DFT results

A neutral Ta-on-Rh antisite (Ta(Rh)) in Ta3V3Rh2 [R32] (32-atom supercell, elemental reference states) was studied in r²SCAN, where its formation enthalpy equals 1.74 eV.

A neutral O self-interstitial (O(i)) in NaLuPd6O8 [Pm-3] (32-atom supercell, elemental reference states) was studied in r²SCAN+D3(BJ)-ATM, where its formation enthalpy equals 2.50 eV.

A neutral missing N atom (v(N)) (next to 3 In and 3 Sc) in YSc3In2N6 [P-3m1] (36-atom supercell, elemental reference states) was studied in r²SCAN+D3(BJ)-ATM, where its formation enthalpy equals 2.75 eV.

Within r²SCAN+rVV10, a neutral Ni-on-Pt antisite (8-fold site) in Pt2Ni3Sn4 [P3m1] (36-atom cell, from the pure elements) is found to have a formation enthalpy of 1.08 eV.

A neutral missing In atom (v(In)) (9-fold site) in PtIn5 [I4/mcm] (in the platinum-rich limit, using a cell of 24 atoms) was studied in r²SCAN (remark: doubtful), where its formation enthalpy equals 0.20 eV.

Within TM, a neutral missing Ta atom (v(Ta)) (site 1 of 2) in Ta2W2S3Se5 [Pm] (24-atom supercell, elemental reference states) (remark: doubtful: it includes the strain energy of another functional's geometry) is found to have a formation enthalpy of 4.52 eV.

A neutral missing Rh atom (v(Rh)) in CaRh2GaGe [I4mm] (25-atom supercell, elemental reference states) was studied in AM05 (remark: doubtful: it includes the strain energy of another functional's geometry), where its formation enthalpy equals 2.01 eV.

A neutral missing Te atom (v(Te)) (site 3 of 7) in Nb3WSeTe7 [Cm] (36-atom supercell, elemental reference states) was studied in DFT-LDA (remark: doubtful: it includes the strain energy of another functional's geometry), where its formation enthalpy equals 2.69 eV.

Within PET-MAD-S 1.6 (machine-learned potential), a neutral missing Co atom (v(Co)) in Nb3Co [Pm-3n] (in the niobium-rich limit, using a cell of 32 atoms) is found to have a formation enthalpy of 2.62 eV.

A neutral Ti vacancy (14-fold site) in Ti5GaSi2 [I4/mcm] (32-atom cell, from the pure elements) was studied in r²SCAN+D3(BJ)-ATM (remark: doubtful: it includes the strain energy of another functional's geometry), where its formation enthalpy equals 3.08 eV.

A neutral Sc vacancy in Sc2NiAg [P4/mmm] (32-atom cell, from the pure elements) was studied in r²SCAN+rVV10, where its formation enthalpy equals 1.69 eV.

A neutral In-on-Ga antisite (site 1 of 2) in In4Ga2PAs5 [Pm] (24-atom cell, from the pure elements) was studied in DFT-LDA (remark: doubtful: it includes the strain energy of another functional's geometry), where its formation enthalpy equals 0.12 eV.

A neutral S vacancy (site 2 of 2) in La6RhP2S3 [C2/m] (36-atom cell, from the pure elements) was studied in r²SCAN, where its formation enthalpy equals 5.32 eV.

A neutral Co-on-As antisite in CoBiAsO5 [P-1] (32-atom cell, from the pure elements) was studied in r²SCAN, where its formation enthalpy equals 2.36 eV.

Within HSE, a neutral missing Y atom (v(Y)) in YSc2S3 [P-3m1] (24-atom supercell, elemental reference states) (remark: doubtful: it includes the strain energy of another functional's geometry) is found to have a formation enthalpy of 0.75 eV.

A neutral missing O atom (v(O)) (site 1 of 8) in HfNb2TiO8 [Pm] (24-atom supercell, elemental reference states) was studied in r²SCAN, where its formation enthalpy equals 5.64 eV.